Computed values

Formula	Space group	System	Method	Total magnetic moment per atom [Bohr magnetons per atom]
orthorhombic Ni<sub>9</sub>Fe<sub>2</sub>Mn	Cmmm, #65	-1.5% biaxial strain in the (100) plane	LAK	1.36